Computed values

CoAg4Cu3 (space group P3m1) was studied in EAM (force field), where its lowest optical phonon frequency at Γ (imaginary shown as negative) equals 31.56 cm⁻¹.